| formula | symmetry | system | functional | work function [eV] |
|---|---|---|---|---|
| (1 1 0) ScZr4In5 surface | P4/mmm | film thickness 8.8 Å | r²SCAN | 3.9 |
| (0 1 0) NbPtGe surface | P2_1/m | film thickness 3.9 Å | GGA-PBEsol | 4.6 |